We ran PBE on Zn substituting for Al in GaAlSb2 (space group R3m) (1 in 7) (remark: doubtful: it includes the strain energy of another functional's geometry) and found that its energy of substitution is 0.55 eV. We ran PBEsol on a neutral V vacancy (next to 1 F and 5 O) in V6O7F5 (space group Amm2) (36-atom cell, from the pure elements) and found that its E_form is 2.83 eV. We ran HSE06+D3(BJ) on the (110) surface plane of cubic KBH4 (space group F-43m) (11.9 Å thick) and found that its ionization potential is 7.39 eV. When Sn substituting for Sb (next to 2 Al and 2 Ga) in Ga3AlSb4 (space group Pmm2) (1 in 16) is calculated with SevenNet-l3i5 (machine-learned potential), the energy of substitution is 0.38 eV.